- CaSrO4 in I422, (100) surface, 4.9 Å film: DFT (PBEsol) theoretical band gap Eg 2.36 eV
- Au₅Ag, (110) film, ~8 Å slab cut parallel to {210} of the cubic parent structure, with Pt occupying the outermost Au sites: rev-vdW-DF2 theoretical band gap Eg 0.00 eV